Computed values

HSE06 gives CdSc2Zr (P4/mmm) (remark: doubtful) an average Fermi velocity of 3.889 10⁵ m/s.
MS2 gives Cs<sub>2</sub>SrCdSb<sub>2</sub> (P-4m2, no. 115) a theoretical direct band gap of 0.936 eV.